Simulation summary

crystal & symmetry & theory & surface formation energy calculated within the random-phase approximation (RPA) [J/m^2] \\
\hline
In2Te & No. 164 & RPA on RPBE's orbitals, for r2SCAN's lowest face & 0.32 \\
TaNb3In2C2 & No. 156 & RPA on RPBE's orbitals, for r2SCAN+rVV10's lowest face & 2.13 \\
YGa2 & No. 191 & RPA on RPBE's orbitals, for r2SCAN+rVV10's lowest face & 1.32 \\
LiMgPdAl & No. 216 & RPA on RPBE's orbitals, for r2SCAN's lowest face & 1.10 \\
AgScSe2 & No. 164 & RPA on RPBE's orbitals, for r2SCAN+rVV10's lowest face & 0.49 \\
SrMgNi2 & No. 51 & RPA on RPBE's orbitals, for r2SCAN's lowest face & 0.56 \\
W2N & P63/mmc & RPA on RPBE's orbitals, for r2SCAN+rVV10's lowest face & 2.81 \\
CsCl-type OsAl & - & RPA on RPBE's orbitals, for r2SCAN+rVV10's lowest face & 2.81 \\
MgPtIn & No. 216 & RPA on RPBE's orbitals, for r2SCAN's lowest face & 0.95 \\
Mg5Hf3 & P-6m2 & RPA on RPBE's orbitals, for r2SCAN+rVV10's lowest face & 0.79 \\
CsCl-type TmCd & - & RPA on RPBE's orbitals, for r2SCAN's lowest face & 1.24 \\
AlSiCN & No. 31 & RPA on RPBE's orbitals, for r2SCAN's lowest face & 2.40 \\
LiYB & No. 63 & RPA on RPBE's orbitals, for r2SCAN's lowest face & 0.66 \\
Ba2ZrSe2S2 & I4/mmm & RPA on RPBE's orbitals, for r2SCAN+rVV10's lowest face & 0.41 \\
scandium monogermanide & No. 63 & RPA on RPBE's orbitals, for r2SCAN's lowest face & 1.23 \\
TiZnAl2 & No. 123 & RPA on RPBE's orbitals, for r2SCAN's lowest face & 1.66 \\
Sc2SiTe & No. 166 & RPA on RPBE's orbitals, for r2SCAN+rVV10's lowest face & 0.80 \\
L11 PtCu & R-3m & RPA on RPBE's orbitals, for r2SCAN's lowest face & 2.00 \\
Pd3PtAl3Si & No. 146 & RPA on RPBE's orbitals, for r2SCAN's lowest face & 1.65 \\
Ti2MoPd & No. 123 & RPA on RPBE's orbitals, for r2SCAN+rVV10's lowest face & 2.24 \\
CaGe & No. 63 & RPA on RPBE's orbitals, for r2SCAN's lowest face & 0.63 \\
HfSe & No. 187 & RPA on RPBE's orbitals, for r2SCAN's lowest face & 1.58 \\
L12 Ni3Ge & Pm-3m & RPA on RPBE's orbitals, for r2SCAN's lowest face & 2.05 \\
NbCuAl2 & No. 123 & RPA on RPBE's orbitals, for r2SCAN's lowest face & 2.18 \\
Mg3WO6 & No. 146 & RPA on RPBE's orbitals, for r2SCAN+rVV10's lowest face & 1.08 \\
MgMoB4 & No. 191 & RPA on RPBE's orbitals, for r2SCAN+rVV10's lowest face & 1.90 \\
O3-NaScO2 & - & RPA on RPBE's orbitals, for r2SCAN+rVV10's lowest face & 0.92 \\
NaLi2Sb & No. 225 & RPA on RPBE's orbitals, for r2SCAN+rVV10's lowest face & 0.53 \\
antiperovskite Sc3InN & Pm-3m & RPA on RPBE's orbitals, for r2SCAN+rVV10's lowest face & 1.57 \\
rock-salt hafnium carbide & No. 225 & RPA on RPBE's orbitals, for r2SCAN's lowest face & 2.12 \\
TiGaAl2 & I4/mmm & RPA on RPBE's orbitals, for r2SCAN's lowest face & 1.63 \\
TiMoC2 & No. 166 & RPA on RPBE's orbitals, for r2SCAN+rVV10's lowest face & 1.77 \\